First-principles data

A nitrogen–platinum defect pair (NSi–PtSi) in diamond cubic elemental silicon (charge 0, spin 1/2, about C1 symmetry, nucleus: Si with 1 Pt at 2.34 Å and 3 Si at 2.35 to 2.40 Å, 2.34 Å from the atom with the most spin) was studied in PBEsol on HSE06 geometries (remark: this charge is never the stable one), where its Voronoi atomic spin population ρ equals 0.061 electrons.
The tungsten interstitial (W<sub>i</sub>) in 4H-carborundum (4H polytype, charge +3, spin 1/2, about Cs symmetry, nucleus: C with 3 Si at 1.87 to 1.97 Å and 1 W at 1.98 Å, 1.98 Å from the atom with the most spin) was studied in r2SCAN on HSE06 geometries, where its Voronoi atomic spin population ρ equals 0.119 electrons.